Compound	Space group	expt.	Theory	Remark	Formation enthalpy [eV atom⁻¹]
GaSi2VO8	#119	-	PBE	-	-2.14
KNaVF6	F-43m	-	PBE	-	-2.89
LaAlO3	P3m1	La2Al2O6 (R-3c): formation enthalpy = -3588 kJ/mol, or -3.7185 eV/atom (298 K)	WC	doubtful: it relaxed to a cell whose proportions differ from the given one's by over 8%	-2.97
In2Ga2P3As	#160	-	WC	doubtful: it includes the strain energy of another functional's geometry	-0.24
Hg2SeTe	#160	-	PBE	doubtful: it includes the strain energy of another functional's geometry	-0.14
ZnSnO2	P4mm	-	MACE-MPA-0 (machine-learned potential)	doubtful: it includes the strain energy of another functional's geometry	-1.25
CdBeSSe	#160	-	PET-OMat-S (machine-learned potential)	-	-0.59
Sc3YIn2B3N9	#157	-	LDA	doubtful: it includes the strain energy of another functional's geometry	-1.04